## CaLu2ZrSeS5 in P1, triclinic
r2SCAN+rVV10 results
ε_static (point-charge screening): 15.0

## CuAl3As2Se2 in P-4m2, tetragonal
r2SCAN results
ε_static (point-charge screening): 9.6

## Y2O2Te in Amm2, orthorhombic
r2SCAN results
ε_static (point-charge screening): 15.1

## SnGe25Si14 in P-4, tetragonal
r2SCAN results
ε_static (point-charge screening): 14.1

## Zr3N4 in R-3m, rhombohedral
PBEsol results
ε_static (point-charge screening): 58.3

## HgZn6BeTe8 in P-42m, tetragonal
r2SCAN+rVV10 results
ε_static (point-charge screening): 11.1

## Ba3Al3As5 in R-3c, rhombohedral
r2SCAN+rVV10 results
ε_static (point-charge screening): 16.1

## Si3C2 in Pnna, orthorhombic
r2SCAN results
ε_static (point-charge screening): 10.9

## CdAl2S4 in Pnma, orthorhombic
r2SCAN results
ε_static (point-charge screening): 11.7

## Li12Cu10Te11 in P1, triclinic
r2SCAN+rVV10 results
ε_static (point-charge screening): 14.1